First-principles data

At the r2SCAN+rVV10 level, trigonal B₁₈Cl₃₂Co₃N₁₈Ni₄V₉ (space group P3m1, No. 156) shows a G of 28 GPa and a Young's modulus E of 73 GPa.
According to r2SCAN, monoclinic InMgN₃Zr (space group P2/c, No. 13) has a crystallographic density D_x of 6.37 g/cm3, an energy relative to the most stable decomposition products of 69 meV/atom and a cohesive energy of the solid of 5.06 eV per atom.
At the r2SCAN level, orthorhombic Ca₅CoLiN₂Pd₃ (space group Pmm2, No. 25) shows a crystallographic density D_x of 4.58 g/cm3, an energy relative to the most stable decomposition products of 54 meV/atom, a cohesive energy of the solid of 3.89 eV per atom and a density of states at the Fermi level of 0.19 per eV per atom.
According to PET-MAD, harmonic, on a structure that the potential relaxed and DFT didn't, monoclinic PdS₆TaY₂ (space group P2₁/c, No. 14) has a frequency of the softest zone-centre optic mode with a machine-learning interatomic potential (negative when imaginary) of 40 cm^-1, an ω_max(Γ) (MLIP, no LO-TO splitting) of 384 cm^-1, a phonon ω_min over cell-doubling q (ML potential, < 0 if imaginary) of 33 cm^-1, a MLIP minimum phonon frequency ω_min (negative if imaginary, otherwise 0) of 0 cm^-1, a maximum phonon frequency (machine-learning potential) of 384 cm^-1 and a mean phonon frequency ⟨ω⟩ (MLIP) of 189 cm^-1.